At the HSE06 level, K₂PtS₂ (space group Immm) shows an E_form of -1.08 eV per atom.
At the r²SCAN level, Heusler Ni2ZrGa (space group Fm-3m) shows an E_form of -0.54 eV per atom.